Computed values

According to r2SCAN on r2SCAN+rVV10 geometries, the reaction Si-N + HBr → Si-Br + H-N of one molecule with one Si-N bond in Si4O5N2 in non-crystalline form (at one 1.75 Å bond picked for a low transition state, with the attacked Si bonded to 2 O and 2 N, and the leaving N to 3 Si at angles of 115° and 129° to the bond) (remark: barely checked against measurements; a learned potential made the glass; probably about 0.2 eV too low, to judge by coupled cluster on molecules; the attacked bond doesn't fully break) has an energy of the activated complex relative to the free gas and the bare glass of 0.27 eV and an E_act with respect to the molecule's most favorable state next to the bond of 0.37 eV.